When a Ga atom (bonded to 4 O; to 6 O without the defect; 2.28 Å from the defect) at an O vacancy holding two H (charge 0; as two H on metals; the missing O was bonded to 3 Ga; nearest metals Ga at 1.9 Å, Ga at 2.3 Å, Ga at 2.7 Å, Ga at 3.0 Å and Ga at 3.3 Å) in a-In-Ga-O (cation ratio In:Ga = 1:2) is calculated with r2SCAN (remark: not checked against measurements; a learned potential made the glass; includes a lasting rearrangement of the glass; with the core hole its sign may differ), the initial-state Ga 1s binding-energy shift (relative to its element's mean in the defect-free film) is 0.45 eV and the initial-state Ga 1s binding-energy shift (relative to the same atom without the defect) is 0.38 eV.